First-principles data

Crystal	Symmetry	Case	measured	Theory	Remark	Result
Mg6In2N	#123	Al_In defect, substitution level 1/8	-	HSE06	-	electronic DOS in a window of about ±0.4 eV centered on the Fermi energy 0.270 states/eV per atom
Lu2SbPO8	P-42m	-	-	PBEsol	-	E_form -2.7 eV per atom
brownmillerite-type dicalcium aluminate	-	Sb_Ca defect, substitution level 1/8	-	r2SCAN+D3(BJ)	doubtful: the result may have an error that comes from the set-up or the analysis	highest spin moment of any atom 0.156 μ_B
Ta5Mo4Ni	#123	(101) face, 9.4-Å-thick slab	-	PBEsol	-	work function Φ 3.7 eV
Ti2V2GaS8	Imm2	(110) surface, 14.5 Å film	-	HISS	doubtful: it includes the strain energy of another functional's geometry	specific surface energy 0.3 J/m^2
Ta2Nb4C3	Cm	W substituting for Nb (site 4 of 4), 1 in 12	-	optB88-vdW	-	electronic DOS in a window of about ±0.4 eV centered on the Fermi energy 0.414 states/eV per atom
Si2AsNO	P21	-	-	LAK	-	E_form -1.1 eV per atom
Tl2TcCl6	#225	-	-	r²SCAN	-	a-axis lattice constant 9.737 Å
Ti2Si	#194	(10-10) face, 11.4-Å-thick slab	-	LDA	-	computed Eg 0.0 eV
alpha-vanadium(V) oxide	#59	-	band gap = 2.23 eV	PBE0	-	computed largest gap near EF 4.164 eV; computed energy gap between occupied and unoccupied states 4.164 eV
K2TeBr4	#139	-	-	PBEsol	doubtful	direction-averaged hole mass mh (harmonic mean) 3.903 m_0
SnPt4S7Se3	#156	Bi_Pt defect (site 3 of 4), substitution level 1/12	-	r2SCAN+D3(BJ)	-	a-axis lattice constant 3.638 Å; c 27.11 Å; doped-site bond distance d_avg, averaged over the 6 nearest neighbours 2.684 Å; volume change per atom 3.102 %